Calculated properties

At the r2SCAN+U level, Li2NiF4 in Imma shows a r2SCAN+U BTE phonon MFP at 50% thermal conductivity accumulation at 300 K of 22.1 nm, a 4-phonon to total scattering rate ratio τ_4ph⁻¹/τ_tot⁻¹ for heat-carrying modes (phonon BTE, r2SCAN+U, 300 K) of 8.7 % and a r2SCAN+U isotope effect P = κ_pure/κ_nat − 1 on the lattice thermal conductivity at 300 K of 0.8 %.

At the r2SCAN meta-GGA level, the Ba6AgO2 (3 0 -2) surface in C2/m shows a specific surface energy of 0.3 J m-2.

According to r2SCAN meta-GGA, Zn3BeS4 in R3m has a static relative permittivity of 8.

At the r2SCAN meta-GGA level, SmZnPO in R-3m shows a r2SCAN-BTE κl ∥ a at 300 K of 10.77 W/(m K), a κph(300 K) parallel to b from the Peierls–Boltzmann equation at the r²SCAN level of 10.77 W/(m K), a r2SCAN BTE lattice thermal conductivity along c at 300 K of 5.82 W/(m K), a phonon mean free path at 50% cumulative lattice thermal conductivity at 300 K (BTE, r2SCAN) of 75.8 nm, a direction-averaged phonon thermal conductivity of the isotopically pure crystal at 300 K from the Boltzmann transport equation with r2SCAN of 9.44 W/(m K) and a four-phonon contribution to the total scattering rate of heat-carrying phonons at 300 K (BTE, r2SCAN) of 6.4 %.

At the AMSET without the carriers' screening of phonons (r2SCAN's bands fitted to HSE06's, with spin-orbit coupling) level, In4Sb2S9 in P-3c1 shows a Fröhlich scattering fraction for electrons in the impurity-free crystal at 300 K of 97 %, a best-to-worst-axis S²σ ratio at 300 K from AMSET, at the electron concentration that maximizes the best-axis S²σ of 1.5, a peak n-type thermoelectric power factor S²σ at 300 K along the most favorable axis, from AMSET of 14.5 μW/(cm K²), an electron conductivity σn at 300 K (10¹⁹ electrons/cm³, AMSET) of 59 S/cm and an AMSET-calculated mobility at 300 K for an electron concentration of 10¹⁹ cm⁻³ of 37 cm²/Vs.

According to ensemble Monte Carlo (on r2SCAN's valleys corrected by HSE06), SrZnO2 in Pnma has a percentage fall in electron velocity from its maximum on doubling the field of 30 %, a peak drift velocity vp of electrons of 2.00 10⁷ cm/s, a field required for 90% of maximum electron velocity of 340 kV/cm, a Monte Carlo electron mobility along the field of 140 cm²/Vs, an electric field at peak electron drift velocity of 460 kV/cm and a mean electron energy ⟨E⟩ (F = 300 kV/cm) of 0.133 eV.

At the derived from AMSET without the carriers' screening of phonons (r2SCAN's bands fitted to HSE06's, with spin-orbit coupling), and from the phonons' Boltzmann equation (r2SCAN+rVV10) level, ordered Mg0.5Zn0.5S in Pna21 (temperature: 900, bands: hse06, carriers: holes, doping: 19) shows a p-type zT_max at 900 K with κ_lat extrapolated from 300 K of 0.181.

At the r2SCAN+rVV10 level, the BaIn (1 5 0) surface in Cmcm (remark: perhaps lowered by a distortion) shows a specific surface energy of 0.6 J m-2.

According to r2SCAN+rVV10, PbPtTe in P213 has a volume of 24 Å^3/atom.

At the HSE06 hybrid DFT level, Ga5As3S3 in Pmm2 shows a Nv*K* for holes (HSE06) of 5.7, a minimum effective mass of holes over all directions at the HSE06 level of 0.11 mₑ, a minimum same-k energy spacing between the topmost valence band and the next near the valence band maximum in HSE06 of 0.43 eV, an assured hole Fermi surface complexity factor (HSE06) of 5.7 and an assured HSE06 hole DOS effective mass of 0.91 mₑ.

At the r2SCAN meta-GGA level, Zn2Al2S5 in C2 shows a volumetric mass density of 3.07 g/cm^3, an energy relative to the most stable decomposition products of 24 meV atom⁻¹ and a cohesive energy of 3.89 eV/atom.

At the r2SCAN+U level, SrV4O10 in P-1 shows a min. optical phonon freq. of 76 cm-1.